crystal; space group; system; theory; remark; result
zircon-type hafnium orthosilicate; -; Si antisite on the Hf site next to an O-site vacancy (Si_Hf–V_O), charge -1, C1 symmetry, atom: the defect's Si, with 3 O as neighbours; r2SCAN meta-GGA; -; "highest single-atom vibrational wavenumber with all other atoms frozen 456 cm-1; Einstein-oscillator wavenumber ν̃_E for one atom vibrating along its second-stiffest axis in an otherwise rigid lattice 424 cm-1; lowest vibrational wavenumber from the single-atom partial Hessian (all other atoms frozen) 363 cm-1"
hydroxylated α-cristobalite SiO2(101) (single silanols, 4.9 OH/nm²); -; "reaction Ta-O-H* + SiCl4 → Ta-O-SiCl3* + HCl (next cycle's ligand exchange; following O-H* + TaCl5 → O-TaCl4* + HCl and then O-TaCl4* + H2O → O-TaCl3(OH)* + HCl and then O-TaCl3(OH)* + H2O → O-TaCl2(OH)2* + HCl and then O-TaCl2(OH)2* + H2O → O-TaCl(OH)3* + HCl and then O-TaCl(OH)3* + H2O → O-Ta(OH)4* + HCl; the grafted Ta is bonded to one O and one OH of the surface), calculated in a cell of 1.63 square nanometers"; HSE06-D3(BJ)//r2SCAN+rVV10; not checked against measurements; "E_ads before reaction (negative = bound) -0.65 eV; reaction energy with reactants and products at infinite separation -0.49 eV; reaction energy from separated reactants to separated products at the most favorable site found -0.75 eV; ΔE (separated reactants → adsorbed products, before desorption) -0.80 eV; ΔE for desorption of the volatile product 0.31 eV"
rutile germania; -; substitutional Zn impurity at the Ge site (Zn_Ge), charge 0, spin 1, about Cs symmetry, nucleus: O with 2 Ge at 1.82 to 1.87 Å and 1 Zn at 1.94 Å, 2.52 Å from the atom with the most spin; PBEsol on HSE06 geometries; another electronic state than HSE06's; "¹⁷O Fermi contact term -11.5 MHz; ¹⁷O anisotropic hfi parameter (A∥ − a)/2 -8.10 MHz; oxygen-17 quadrupole coupling constant (QCC) 7.49 MHz; ∫(ρ↑ − ρ↓) dV over the atom's Voronoi cell 0.144 electrons"
Ge4SeS3; P-1; interstitial F, an ordered alloy, with the pure elements as reservoirs; r2SCAN+rVV10 with HSE06 band edges; "a lower state may be missing; not checked against measurements"; "formation energy with the Fermi level at midgap -2.38 eV; favoured charge state with the Fermi energy at the middle of the band gap 1 e"
cubic boron arsenide; -; substitutional Ni impurity at the B site (Ni_B), energetically preferred configuration in each charge state; DD-r2SCAN; not checked against measurements; "charge-state -1 relaxation volume, Fermi level pinned to the valence band edge 10.8 Å3; charge-state -1 relaxation volume, Fermi level pinned to the conduction band edge 11.8 Å3; lowest (most negative or least positive) strain derivative of the formation energy among defect orientations, (001) biaxial tension, charge state -1, Fermi level at the valence band maximum -189 meV/%; (dE_f/dε_∥)_max over orientations, (001) biaxial strain, tension positive, q = -1, EF = E_VBM -130 meV/%; lowest slope of formation energy vs. tensile strain among defect orientations, uniaxial stress along [110], charge -1, Fermi level at the valence band maximum -141 meV/%; maximum strain derivative of the defect formation energy over orientations, uniaxial tension along [110], charge state -1, Fermi level at the VBM -45 meV/%"
MoC (molybdenum monocarbide); P-6m2; Rh diffusion by exchange with a vacancy, occupying the Mo lattice site, associated with a missing Mo atom; r2SCAN meta-GGA; -; "Q_Bader(Rh), lowest-energy state 0.36 e; m_Rh, lowest-energy state 0 μ_B; ΔV_rel (ground state) -2.9 Å3; shortest Rh–C interatomic distance in the most stable configuration 2.21 angstrom"
aq. H2SO5 oxidation of Si(GeH3)(OH)2-GeH3 (Si-Ge bond, SiGe cluster model); -; multi-step oxidation pathway, 3 extra explicit waters, 1 mol L⁻¹ pre-associated etchant; PBE0-D3(BJ)/SMD//B3LYP-D4; "this method missed its lab check; the change with temperature is unreliable; ωB97M-V's barriers for Ge and SiGe are far above those from measured etch rates"; "log10 k (Eyring, per bond, k in s⁻¹, 80 °C, 1 M preassociated etchant) 1.2; log10 k (Eyring, per bond, k in s⁻¹, 130 °C, 1 M preassociated etchant) 1.5"
cubic yttria; Ia-3; substitutional N impurity at the O site next to H in an interstitial position (N_O–H_i), charge -1, spin 1/2, about C1 symmetry, nucleus: O with 4 Y at 2.22 to 2.29 Å, 2.25 Å from the atom with the most spin; DD-PBE0 on HSE06 geometries; this charge is never the stable one; "¹⁷O Fermi contact term -14.3 MHz; ¹⁷O anisotropic hfi parameter (A∥ − a)/2 -3.43 MHz; oxygen-17 quadrupole coupling constant (QCC) -0.97 MHz; ∫(ρ↑ − ρ↓) dV over the atom's Voronoi cell 0.062 electrons"
isolated Mo adatom on Ag(111) under 1.5% biaxial compressive strain; -; -; RPBE; the same calculation in r2SCAN+rVV10 missed its lab check on metal adatoms; adatom binding energy relative to the free atom (negative = bound) -1.384 eV
GaN (gallium(III) nitride); -; substitutional Mn impurity at the Ga site next to F in an interstitial position (Mn_Ga–F_i), Q = 0, S = 3/2, point group ~Cs; PBEsol on HSE06 geometries; -; "N↑ − N↓ summed over all F atoms 0.02 electrons; N↑ − N↓ summed over all Ga atoms 0.11 electrons; N↑ − N↓ summed over all Mn atoms 2.81 electrons; N↑ − N↓ summed over all N atoms 0.07 electrons"
In-Ga-O in the amorphous phase (In:Ga at. ratio 2:1); -; O atom (neighbours Ga at 1.87 Å (which has 5 O), In at 2.17 Å (6 O), In at 2.28 Å (6 O), In at 2.41 Å (6 O)), quenched sample no. 8, free of defects, convolved with a 1 eV broadening function, energies calibrated on the observed peak of ZnO; r2SCAN with a full core hole; "such values missed their lab check; a learned potential made the glass"; "O K-edge XANES onset energy at σ = 0.25 Mb 532.26 eV; centroid energy of the O K-edge absorption spectrum between 528 and 548 eV 538.29 eV; energy position of peak 1 of 2 in the O K-edge X-ray absorption near-edge structure 534.3 eV; energy of the 2nd of 2 peaks in the O K-edge XANES 539.7 eV"
Ga-Zn-O in the amorphous phase (Ga:Zn at. ratio 1:2); -; "Zn atom (bonded to 4 O and 1 H; to 4 O without the defect; 1.90 Å from the defect) at interstitial H (charge -1; as H on metal; nearest metals Zn at 1.7 Å, Zn at 1.8 Å, Zn at 1.9 Å, Zn at 2.6 Å and Zn at 3.3 Å)"; r2SCAN meta-GGA; "such values missed their lab check; a learned potential made the glass; usually not the lowest form at this charge"; "⁶⁷Zn quadrupolar coupling constant C_Q 14.3 MHz; asymmetry ηQ of the quadrupole coupling tensor 0.37"
4H-silicon carbide; -; substitutional Mo impurity at the C site (Mo_C), 4H phase, off-center Mo_C(h) in the +2 charge state, akin to a vacancy-interstitial complex; PBEsol (partly with r2SCAN force constants) + T-matrix; "not checked against measurements; the defect's scattering is probably a little low; a charged defect's resonance can depend on the cell's size; from a small supercell, whose images affect the defect strongly"; lowest resonance frequency in phonon scattering from the phase shifts, including broad resonances 3.1 THz
NH3-promoted aqueous hydrolysis of the Si-Si bond of SiH(SiH3)F-SiH3 (Si cluster model); -; 3 extra explicit H2O, [etchant] = 1 M, associative pathway; ωB97M-V/C-PCM//B3LYP-D4; this method missed its lab check; "ΔG‡(25 °C, largest rise from reactants or any earlier minimum) 50.9 kJ mol⁻¹; log10(k_Eyring/s⁻¹) per bond at 25 °C with 1 mol/L etchant 3.9"
MgZnO2 (Pmc21) with 6.25% of the Mg sites occupied by Al (1.3×10²¹ cm⁻³); -; ordered alloy supercell, periodic charge-neutral doping, pristine r2SCAN lattice constants, SOC not included; TASK on r2SCAN geometries; not checked against measurements; εF − εc 1.019 eV
PSG with a 1:8 P:Si atomic ratio (modeled as Si32P4O74); -; reaction P=O + H2 → P(H)-OH of one molecule with one P=O bond, at one 1.45 Å bond picked for a low transition state, with the attacked P bonded to 4 O, and the double bond's O to 1 P, at the transition state; r2SCAN+rVV10; "the glass is a bond-switching model; other bonds change too; the highest of 2 saddles; a higher saddle may lie on the way"; "attacked-P Bader charge 3.80 e; QTAIM charge of the double-bond oxygen atom -1.40 e; q_Bader(attacking H of the molecule) -0.56 e; Bader effective charge of the H atom that undergoes transfer 0.49 e"
amorphous Zr2Al2O7; -; reaction Zr-O + NH3 → Zr-NH2 + H-O of one molecule with one Zr-O bond, at one 2.17 Å bond picked as typical, with the attacked Zr bonded to 7 O, and the leaving O to 1 Al and 2 Zr at angles of 97° and 107° to the bond; PBE0-D3(BJ) on r2SCAN+rVV10 geometries; a learned potential made the glass; "calculated HOMO–LUMO gap at Γ of the initial molecule-free cell 5.81 eV; calculated band gap Eg of the simulation cell (Γ point, pre-reactive complex) 6.06 eV"
perovskite BaTiO3 supercell of 8 formula units with 1 Ti replaced by Mg and 1 O removed; -; zero-stress geometry with Cm symmetry, lowest-energy atomic arrangement found, axes chosen so that apc ≤ bpc ≤ cpc; DFT-LDA; "not checked against measurements; includes local shifts around the defects"; "avg. Ti polar shift ∥ a 0.029 angstrom; average polar displacement of Ti along b 0.029 angstrom; average c-axis polar displacement of titanium atoms 0.047 angstrom"
In-Ga-Zn oxide (amorphous, 1:2:1 metal atomic ratio); -; "Ga atom (bonded to 5 O; 2.52 Å from the defect) at interstitial H (charge -1; as a hydroxyl; nearest metals Ga at 2.5 Å, Ga at 2.5 Å, Ga at 2.8 Å, In at 2.8 Å and In at 3.0 Å)"; r2SCAN meta-GGA; "not checked against measurements; a learned potential made the glass; it may ionize in a larger cell; metals trap two of the electrons, and in HSE06 such forms are almost never as stable as charge +1; includes a lasting rearrangement of the glass; without the cell's charged background, about 0.2 eV higher per unit of positive charge; with the core hole its sign may differ"; "Ga 1s binding energy shift in the initial-state approximation, relative to the Ga mean in the pristine film 0.08 eV; initial-state Ga 1s core-level binding energy shift relative to the same atom in the defect-free structure 0.16 eV"
Si(110) surface with each topmost Si atom bonded to one H atom; -; "etch step (*Si)(*SiH)Si(OH)2 + HF(g) → (*SiH)SiF(OH)2 + *SiH (HF breaking the Si-Si back bond; once the site has reacted with 1 H2O), computational cell spanning 1.25 nm² in the surface plane"; HSE06-D3(BJ)//r2SCAN+rVV10 with a CCSD(T) cluster correction; not checked against measurements; "E_ads of the reactant (negative if bound) -0.47 eV; ΔE (separated reactants → product) -2.05 eV"
GaSb (gallium antimonide); F-43m; pure shear stress on the (001) plane in the [100] direction; r2SCAN meta-GGA; not checked against measurements; critical engineering shear strain at the stress peak 24.5 %
Sb2Te3 (antimony(III) telluride); -; tellurium recoil atom, tetradymite, 3 Sb neighbours, 140 atoms, 0 K, r2SCAN+rVV10 lattice, kick ~3° from a bond line, directed away from the bonded atom, 86° off the nearest bond, θ = 122° from c, impact parameter 1.2 Å at the Te atom 3.7 Å downstream, one simulation after a 11.9 eV kick; r2SCAN meta-GGA; not checked against measurements; stored energy E_stored of the displacement damage after structural relaxation 3.27 eV
polar o-HfO2 with 6.25% of the cations replaced by In and 1.56% of the O sites left vacant as compensation; -; (001)-oriented film at -2% epitaxial strain, biaxial, one Hf30In2O63 special quasirandom structure, uniform switching through the t-phase; r2SCAN meta-GGA; "the same calculation in r2SCAN+rVV10 missed its lab check; real films switch at far lower fields"; "forward intrinsic coercive field (maximum-slope estimate from the switching path) 15.6 MV/cm; backward intrinsic coercive field (maximum-slope estimate from the switching path) 17.4 MV/cm"
W in place of Hf at the 180° domain wall on (100) in polar orthorhombic (Pca21) HfO2; -; with the tetragonal pattern reversed and the polar layers in register, charge +2, defect at (0, 0, 0) of the non-polar parent's cell, one defect per 51 Å² of wall; LDA on r2SCAN+rVV10 geometries; "not checked against measurements; uncorrected for its images' field, which can attract the wall"; "defect–wall interaction energy, with attraction counted as positive 0.165 eV; abs(E_domain 1 − E_domain 2) of the defect 0.004 eV"
aqueous Ge-O scission with H3PO4 as the etching species (Ge(OH)3-OGe(OH)3 cluster for GeO2); -; microsolvated with 1 extra H2O, 1 mol·L⁻¹ etchant, associative (via adduct); LC-ωPBE-D3(BJ)/SMD//B3LYP-D4; this method missed its lab check; "ΔG‡(25 °C, largest rise from reactants or any earlier minimum) 40.9 kJ mol⁻¹; log10(k_Eyring/s⁻¹) per bond at 25 °C with 1 mol/L etchant 5.6"
van der Waals bilayer of monolayer GaSe-type InS on polar monolayer α-In2Se3-type Ga2Se3; -; (1×1)/(1×1) cell, polar layer strained to fit, dipole directed at the GaSe-type InS on the fourfold-metal side; rev-vdW-DF2 with spin-orbit coupling; not checked against measurements; calculated band-gap energy 0.40 eV
Os2Al3; I4/mmm; interstitial O next to a vacancy of Al, vacancy on the 2a Al site; RPBE; "not checked against measurements; a lower pair with a displaced host atom isn't counted; only metastable, as the same atoms are lower as a pair"; "relative formation energy of O (most stable site = 0) under extreme Os-rich conditions, at which a native defect forms at no energy cost 2.55 eV; relative formation energy of O (most stable site = 0) under extreme Al-rich conditions, at which a native defect forms at no energy cost 5.13 eV; formation energy relative to the most stable O site, at the midpoint of the chemical potential range 3.84 eV"
SiO2 on Si(001) (model 3); -; "Si atom (bonded to 1 H at 1.69 Å and 4 Si at 2.34 to 2.49 Å; bonded to the added H; 7.8 Å into the Si from the other interface) at interstitial H (charge -1; 8.9 Å into the Si from the interface) in a stack"; HSE06 ΔSCF; "atoms' shifts narrowly missed their lab check; one small model of the interface; the frozen core made Si's shifts 12% too large in test molecules"; EB(Si 2p, with defect) − EB(Si 2p, same atom without defect) -0.45 eV
gaseous Mn(C4H11NO)(acac)2 (C4H11NO has SMILES CN(C)CCO); -; from the P-1 structure with 2 formula units per primitive unit cell; r2SCAN on an unrelaxed geometry taken from a crystal; -; "energy difference E(S = 3/2) minus E(S = 5/2) 157 kJ mol⁻¹; energy difference E(S = 1/2) minus E(S = 5/2) 193 kJ mol⁻¹"
reaction (MeCp)* → cyclo[C(CH2)CHCHCHCH]* + H* on Hf/N-terminated HfN(100); -; -; harmonic transition-state theory on r2SCAN+rVV10//rev-vdW-DF2; the same calculation in rev-vdW-DF2 missed its lab check on barriers; "log10 k_fwd (s⁻¹) at 200 °C 2.6; log10 k_fwd (s⁻¹) at 300 °C 4.3; log10 k_fwd (s⁻¹) at 400 °C 5.5; log10(k_rev/s⁻¹) at 300 °C, per site at unit coverages -2.4"
Ga-Zn-O in the amorphous phase (Ga:Zn at. ratio 1:5); -; "Zn atom (bonded to 4 O; 3.22 Å from the defect) at an O vacancy (charge 0; the missing O was bonded to 1 Ga and 3 Zn; nearest metals Zn at 1.5 Å, Zn at 1.6 Å, Zn at 1.6 Å, Ga at 2.6 Å and Zn at 3.2 Å)"; r2SCAN meta-GGA; "such values missed their lab check; a learned potential made the glass"; "⁶⁷Zn quadrupolar coupling constant C_Q 38.6 MHz; asymmetry ηQ of the quadrupole coupling tensor 0.71"
C; Fd-3m; Mo on C's site, charge 0, spin 1, about Td symmetry, nucleus: C with 4 C at 1.54 to 1.56 Å, 2.96 Å from the atom with the most spin, mean of 12 alike; DD-PBE0 on HSE06 geometries; -; "isotropic ¹³C hyperfine coupling constant 0.02 MHz; dipolar part of the ¹³C hyperfine interaction, (A∥ − A_iso)/2 0.68 MHz; ∫(ρ↑ − ρ↓) dV over the atom's Voronoi cell 0.003 electrons"